Calculated properties

When the gas-phase dissociation AlH2(NH3) → AlH(NH3) + H is calculated with PBE0-D3(BJ)//ωB97X-D3(BJ) (remark: not checked against measurements), the bond dissociation energy at 0 K is 2.53 eV.
When the reaction O-H* + RuO4 → O-RuO3(OH)* at a full inhibitor layer of methanesulfonic acid (bound by MeSO3H + OH* → CH3SO3* + H2O; 3.4 per nm²) on a-SiO$_{2}$ slab with 4.1 surface OH per nm² (at a gas pressure of 10 Pa, in a 1.45 nm² simulation cell) is calculated with transition-state theory on r²SCAN+rVV10 (remark: not checked against measurements; one patch of a glass that a learned potential made; the product can fall back, so it assumes a further step that takes 1 s; the slab has a lower form; with estimated vibrations), the log10 of the net rate per site in s⁻¹, ignoring competing reactions (150 °C) is -28.8, the log10 of the net rate per site in s⁻¹, ignoring competing reactions (250 °C) is -25.6 and the log10 of the net rate per site in s⁻¹, ignoring competing reactions (350 °C) is -23.4.
When the reaction Al(N(CH3)2)2* + TaBr5* → Al(N(CH3)2)2Br* + TaBr4* on Al-terminated Al3Ta(110) is calculated with rev-vdW-DF2 (remark: this method puts whole depositions too far uphill), the reaction energy (each species adsorbed separately) is -1.76 eV.
When a Cl atom (in C3H7Cl2Si; bonded to Si; one of 2 alike) of reacted Si(nPr)Cl3 (split into C3H7Cl2Si (on O) and Cl (on Mo)) on Mo(110)-(2×1)-O (θ = 1/2, 3-fold hollow sites) (surface concentration Γ = 0.89 nm⁻²) is calculated with r²SCAN ΔSCF on r²SCAN+rVV10 geometries (remark: not checked against measurements; other products may be lower), the core-level Cl 2p3/2 binding-energy shift (relative to Cl bonded to Si in gaseous Si(nPr)Cl3, after adding the adsorbate-free surface's work function) is -0.96 eV, the initial-state part of the Cl 2p3/2 shift (relative to Cl bonded to Si in gaseous Si(nPr)Cl3, after adding the adsorbate-free surface's work function) is 0.63 eV and the final-state (screening) part of the Cl 2p3/2 shift (relative to Cl bonded to Si in gaseous Si(nPr)Cl3, after adding the adsorbate-free surface's work function) is -1.59 eV.
When an In atom (neighbours O at 2.01, 2.09, 2.20, 2.23 and 2.26 Å; nearest metal Ga at 3.04 Å) in amorphous InGaO_x (In/Ga = 1/2) (melt-quench model no. 2, without defects) is calculated with r²SCAN ΔSCF (remark: not checked against measurements; a learned potential made the glass), the core-level In 3d binding-energy shift (relative to its element's mean in the defect-free film) is 0.36 eV.
We ran optB88-vdW//rev-vdW-DF2 on HMe-amd adsorbed on Ru/Si-terminated CsCl-type RuSi(110) (HMe-amd: N,N'-dimethylacetamidine) (remark: the same calculation in rev-vdW-DF2 missed its lab check) and found that its adsorption energy (negative if bound) is -1.35 eV and its formation energy (against CH4(g), NH3(g) and H2(g)) is 3.14 eV.
When amorphous InGaZnO4 with 6.9 OH per nm² is calculated with r²SCAN+rVV10 (remark: one small patch, and a learned potential made the glass; the surface is metastable, as it has a lower form; a thin slab's edges, which may be those of its other face), the valence band maximum relative to the vacuum level is -5.87 eV and the conduction band minimum relative to the vacuum level is -3.97 eV.
We ran harmonic transition-state theory on r²SCAN+rVV10//rev-vdW-DF2 on the reaction Al(CH2CHCH2)(C2H5)* → Al(C2H5)* + CH2CHCH2* on Al/Co-terminated CoAl(110) (remark: the same calculation in rev-vdW-DF2 missed its lab check on barriers; the slab's lower magnetic state isn't used) and found that its log10 of the forward rate constant in s⁻¹ (200 °C) is 11.4, its log10 of the forward rate constant in s⁻¹ (300 °C) is 11.6, its log10 of the forward rate constant in s⁻¹ (400 °C) is 11.8 and its log10 of the backward rate constant in s⁻¹ (300 °C, per site at unit coverages) is 9.0.
We ran RPBE on r²SCAN+rVV10 geometries on a shorted capacitor of monoclinic (P21/c) Hf0.5Zr0.5O2 (001) between Ti-ended TiN(111) electrodes (8 cation planes thick, ordered alloy, clamped to the polar phase's lattice, twofold axis a along the polar phase's long axis, rock-salt TiN strained to fit the film, abrupt single-domain model) (remark: the same calculation in HSE06 missed its lab check) and found that its electron barrier (mean of both interfaces) is 0.45 eV and its hole barrier (mean of both interfaces) is 3.50 eV.
When a C atom (in C5H8O2; bonded to H and 2 C) of reacted acetylacetone (enol) (inserted into a surface Si-Si bond) on Si(100)-2×1 surface saturated with H–Si–Si–NH$_{2}$ dimers, all oriented the same way within a row (surface concentration Γ = 0.85 nm⁻²) is calculated with HSE06 ΔSCF on r²SCAN+rVV10 geometries (remark: not checked against measurements; other products may be lower), the core-level C 1s binding-energy shift (relative to C bonded to H and 2 C in gaseous Hacac) is -1.90 eV.
We ran harmonic transition-state theory on rev-vdW-DF2 on the reaction AlH2(N(CH3)3)* → AlH2* + N(CH3)3* on W(110) (remark: this method missed its lab check on barriers) and found that its log10 of the forward rate constant in s⁻¹ (200 °C) is 2.0, its log10 of the forward rate constant in s⁻¹ (300 °C) is 4.0, its log10 of the forward rate constant in s⁻¹ (400 °C) is 5.5 and its log10 of the backward rate constant in s⁻¹ (300 °C, per site at unit coverages) is 7.3.
When an added C atom (bonded to 1 H at 1.10 Å, 2 O at 1.39 to 1.42 Å and 1 Ga at 2.04 Å; 0.9 Å into the amorphous InGa3Zn2O8 from the interface) at C on O's site with added H (charge +3; 0.7 Å into the amorphous InGa3Zn2O8 from the interface) in a stack of amorphous HfO2 on amorphous InGa3Zn2O8 is calculated with HSE06 (remark: one small model of the interface; includes a wider rearrangement of the stack; atoms move off their sites; a lower structure may be missing), the intrinsic-atomic-orbital (IAO) charge of C (ground state) is 0.00 e.
We ran ωB97X-D3(BJ) on gaseous SiMe(NC4H8)⁺ (doublet, cation of: methyl(pyrrolidino)silicon) and found that its Hirshfeld charge on the Si atom is 0.62 e, its Hirshfeld charge on the methyl ligand is 0.12 e, its Hirshfeld charge on the pyrrolidino ligand is 0.25 e, its Hirshfeld spin population on the Si atom is 0.77, its Hirshfeld spin population on the methyl ligand is 0.17 and its Hirshfeld spin population on the pyrrolidino ligand is 0.07.
We ran r2SCAN on a Zn atom (bonded to 3 O at 1.90 to 1.95 Å) in amorphous In-Ga-Zn oxide (In:Ga:Zn = 3:1:1) (defect-free, quenched sample 1) (remark: such values missed their lab check; a learned potential made the glass) and found that its quadrupole coupling C_Q of ⁶⁷Zn is 45.1 MHz and its field-gradient asymmetry η is 0.38.
When conversion of the ring species cyclo[CH(SiCl$_{2}$)CHCHCHCH]* to cyclo[CH(SiCl)CHCHCHCH]* with release of Cl* onto Co/Si-terminated CoSi(100) is calculated with rev-vdW-DF2, the Si-Cl distance in the transition state (breaking bond) is 2.69 Å, the magnitude of the transition state's imaginary frequency (rigid slab) is 78 cm-1, the net Bader charge on the adsorbate in the transition state is -0.90 e and the zero-point correction to the forward barrier is 0.01 eV.
When an In atom (bonded to 5 O; 3.82 Å from the defect) at an O vacancy (charge +2; the missing O was bonded to 2 In and 2 Zn; nearest metals Zn at 1.9 Å, In at 2.2 Å, In at 2.3 Å, Zn at 2.6 Å and Ga at 3.2 Å) in amorphous mixed oxide of indium, gallium and zinc in the atomic proportions 5:1:6 is calculated with r2SCAN (remark: such values missed their lab check, which had only other elements; a learned potential made the glass), the quadrupole coupling C_Q of ¹¹⁵In is 287 MHz and the field-gradient asymmetry η is 0.49.